First-principles data

* gaseous [InCl2Br]2: PBE0-D3(BJ) shortest centre–ligand In–Cl bond length 2.298 Å, longest In–Cl coordination distance at the In center 2.507 Å, r(In-Br) between the central atom and the ligand 2.428 Å, IAO atomic charge at the In centre 0.89 e, net Bader charge on the In center 1.59 e, M···M distance (M = central atom) 3.607 Å